Computed values

* bare Si(100), with buckled dimers (p(2×2)), I atom (bonded to Si of the surface) of reacted TiI4 (split into I3Ti (on Si) and I (on Si)), coverage 0.85 per nm²: r²SCAN+rVV10 (remark: other products may be lower) bond length I-Si (to the surface) 2.50 Å, height above the adsorbate-free surface's top heavy atom 1.9 Å
* single C dopant replacing a host atom 1.5 Å under the W(100) surface, C shifts off the site during geometry optimization: BEEF-vdW on rescaled rev-vdW-DF2 geometries (remark: the same calculation in rev-vdW-DF2 missed its lab check on pure metals; metastable, as a structure with a displaced host atom lies over 1 eV lower) substitution energy (C taken from gaseous CH4 minus 2 H2, W returned to solid W) 1.85 eV, segregation energy (from the like site 4.6 Å deep, negative if this site is favored) -2.49 eV
* elementary step H₂O* → OH* + H* on CH₂CHCH₂-covered Mo(110) with 2.7 preadsorbed CH₂CHCH₂ per nm², in-plane cell area 1.12 nm²: harmonic transition-state theory on rev-vdW-DF2 (remark: this method missed its lab check on clean surfaces' barriers; any barrier to entering the layer is left out) log10 of the reaction probability per collision from the gas (300 °C, if the layer doesn't block it) -0.3
* a-Si₃N₄ with 4.3 NH₂/nm² and 4.3 NH/nm², MoCl5 adsorbed on a full inhibitor layer of acetylacetone (enol) (bound by Hacac + NH2* → C5H7O2* + NH3; 3.4 per nm²), less one molecule per cell,, A = 1.16 nm² per cell: transition-state theory on rev-vdW-DF2//r²SCAN+rVV10 (remark: not checked against measurements; one patch of a glass that a learned potential made; the slab has a lower form; with estimated vibrations) Arrhenius activation energy of molecular desorption (400 °C) 1.32 eV, log10 of the rate constant of molecular desorption in s⁻¹ (250 °C) 6.3, log10 of the rate constant of molecular desorption in s⁻¹ (400 °C) 9.2, log10 of the rate constant of molecular desorption in s⁻¹ (550 °C) 11.0
* amorphous SiO₂ structure of typical density obtained via bond-switching moves, one CH4 molecule: PBE0-D3(BJ) on r²SCAN+rVV10 geometries (remark: not checked against measurements; the glass is a bond-switching model) solution energy at the lowest site (from the free gas, negative if bound, median over 5 cells) -0.31 eV
* an N dangling bond (backed by three Ga) near the interface of SiO2 on the polar faces of GaN, 0.8 Å into the GaN from interface 2, the N face, (000-1), of GaN against SiO2, total charge 0, reaction: N• + H2 → N-H + H: r²SCAN+rVV10 (remark: one path at one site in one model; not checked against measurements) reverse barrier 0.67 eV
* the reaction CHC* → CH* + C* on Si-terminated Mo3Si(110): RPBE//rev-vdW-DF2 activation barrier from the adsorbed reactant 1.49 eV
* added Al atom in a-Al₃O₃N, EF at midgap: PBEsol on r²SCAN geometries (remark: not checked against measurements; a learned potential made the glass) most stable charge state 3 e
* gas-phase reaction Al(N(CH3)2)2Cl → Al(N(CH3)2)(CH3N)Cl + CH3: r²SCAN-D4//PBE0-D3(BJ) (remark: not checked against measurements) reaction enthalpy at 298 K 326.7 kJ/mol
* amorphous In-Ga-Zn-O (In:Ga:Zn = 3:1:1), In atom (bonded to 6 O; 3.61 Å from the defect) at an O vacancy (charge 0; the missing O was bonded to 4 In; nearest metals In at 1.9 Å, In at 2.0 Å, In at 2.6 Å, In at 2.6 Å and In at 3.6 Å): DFT (r2SCAN) (remark: such values missed their lab check, which had only other elements; a learned potential made the glass) quadrupole coupling C_Q of ¹¹⁵In -170 MHz, field-gradient asymmetry η 0.89
* amorphous Ga-Zn oxide (Ga:Zn = 5:1), O atom (bonded to 3 Ga; 2.16 Å from the defect) at interstitial H (charge -1; as a hydroxyl; nearest metals Ga at 2.3 Å, Zn at 2.4 Å, Ga at 2.5 Å, Ga at 2.6 Å and Ga at 2.7 Å): DFT (r2SCAN) (remark: such values missed their lab check; a learned potential made the glass; metals trap two of the electrons, and in HSE06 such forms are almost never as stable as charge +1; includes a lasting rearrangement of the glass) quadrupole coupling C_Q of ¹⁷O 5.47 MHz, field-gradient asymmetry η 0.38
* a single Ru adatom on Cu(100) with Si in a quarter of its top layer: transition-state theory on RPBE with r²SCAN+rVV10's prefactor (remark: not checked against measurements; the adatom is metastable, as it's lower once it enters or rearranges the surface; functionals disagree on its spin; the added element's arrangement is assumed; the prefactor is assumed, and may be tenfold off; only a scale, as the barrier is under 3 kT) rate per path of exchange with a surface atom (25 °C) 6.9e+11 s⁻¹, rate per path of exchange with a surface atom (100 °C) 9.8e+11 s⁻¹, rate per path of exchange with a surface atom (250 °C) 1.5e+12 s⁻¹, rate per path of exchange with a surface atom (400 °C) 1.9e+12 s⁻¹
* reaction dmap* → CH3N(CH2)CH2CH(CH3)O* + H* on Ni(111), dmap: 1-dimethylamino-2-propoxide: rev-vdW-DF2 (remark: this method missed its lab check) activation barrier from the adsorbed reactant 0.88 eV
* α-Al2O3 (R-3c), Ni on Al's site, charge -1, 2 unpaired electrons, no free-carrier scattering, 1e20 defects/cm³, averaged over directions: PBEsol (partly with r²SCAN force constants) + T-matrix and Boltzmann transport (remark: the same calculation in r2SCAN missed its lab check on dopants that give free carriers; the defect's scattering is probably a little low; leaves out scattering by the defect's spin or reorientation) lattice thermal conductivity at 300 K (with only the defect's force-constant change) 34.5 W/(m K)
* hafnium orthosilicate (I4₁/amd, tetragonal), hydrogen interstitial next to fluorine substituting for oxygen, charge 0, C1 symmetry, local vibrational mode: the highest of 4, mainly a stretch of Si-H: PBEsol at r²SCAN's lattice harmonic wavenumber (96-site cell, one k-point) 2213 cm-1
* amorphous TiO₂ film surface with an areal OH density of 4.1/nm², reaction [C2H3O2]* + TiCl4 → Cl* + [C2H3O2]TiCl3* at a full inhibitor layer of acetic acid (bound by AcOH + OH* → C2H3O2* + H2O; 4.1 per nm²), less one molecule per cell,, A = 1.46 nm² per cell: optB88-vdW//r²SCAN+rVV10 (remark: not checked against measurements; one patch of a glass that a learned potential made) transition-state energy (relative to the separated reactants) 0.22 eV, activation barrier (from the adsorbed state) 1.05 eV, reaction energy (from the separated reactants to the adsorbed products) -0.84 eV
* Chevrel-phase Mo₆NaSe₈, r2SCAN-relaxed structure: LAK product ρλ of resistivity and mean free path (constant mean free path, along a) 43.1 ×10⁻¹⁶ Ω m², product ρλ of resistivity and mean free path (constant mean free path, along c) 68.1 ×10⁻¹⁶ Ω m², product ρλ of resistivity and mean free path (constant mean free path, from the conductivity's mean over directions) 49.1 ×10⁻¹⁶ Ω m²
* amorphous WO₃ with 4.1 OH/nm² (model of the native oxide on W), reaction O-H* + MoO2Br2 → O-MoOBr2(OH)*, A = 1.46 nm² per cell: ωB97M-V//r²SCAN+rVV10 (remark: r2SCAN+rVV10 missed its lab check on barriers; a lower path may exist; one patch of a glass that a learned potential made) activation barrier (from the adsorbed state) 0.77 eV, transition-state energy (relative to the separated reactants) 0.00 eV
* Ta solute at the Ir Σ5(210)[001] STGB (fcc), occupying Ir lattice sites, 3.03 solutes per nm²: LAK + Landauer transport (remark: the same calculation in r2SCAN missed its lab check on pure metals' clean boundaries; may not be converged) specific resistance added to the clean boundary's 0.227 fΩ m², specific resistance 0.712 fΩ m², mean electron reflection probability 59.0 %, Landauer conductance per area 0.8281 ×10¹⁵ S/m²
* single gas-phase pair of neutral Li and Ti atoms, lowest-energy state found, with respect to the isolated atoms: scalar-relativistic Hartree-Fock (remark: not checked against measurements) interaction energy (1.3 Å apart) 7.381 eV, interaction energy (1.4 Å apart) 5.619 eV, interaction energy (1.5 Å apart) 4.451 eV, interaction energy (1.6 Å apart) 3.625 eV, interaction energy (1.8 Å apart) 2.476 eV, interaction energy (2 Å apart) 1.593 eV
* the gas-phase dissociative ionization e⁻ + CHCl3 → CCl3 + H⁺ + 2 e⁻: CCSD(T)//ωB97X-D3(BJ) thermochemical threshold energy at 0 K 17.57 eV
* MoO₂Cl₂ on the bare In₀.₅Ga₀.₅As(110) surface, molecular adsorbate, areal density 0.69 nm⁻²: r²SCAN+rVV10 (remark: this method missed its lab check; the alloy is an ordered stand-in) adsorption energy (negative if bound) -1.54 eV
* IGZO (P2/m, monoclinic), nitrogen interstitial, Ga and Zn ordered in rows, charge 0, C1 but nearly Cs symmetry, local vibrational mode: the highest of 2, mainly a stretch of O-N: HSE06 at r²SCAN's lattice (remark: its lab check passed, but had no case like this) harmonic wavenumber 1246 cm-1
* gas-phase dissociation styrene → C8H7 (SMILES [CH]=Cc1ccccc1) + H: CCSD(T)//ωB97X-D3(BJ) (remark: not checked against measurements) bond dissociation energy at 0 K 4.72 eV